DFT results

rhombohedral Ba3Nb2O8 in R-3m, lattice parameters set to Sr3Nb2O8 values by DFT-r2SCAN => harmonic mean of the directional hole effective masses 1.281 m₀
trigonal Mg2Ga2S5 in P-3m1, under biaxial strain of +1% in the (0001) plane by sX-LDA => volume per atom 20 A^3/atom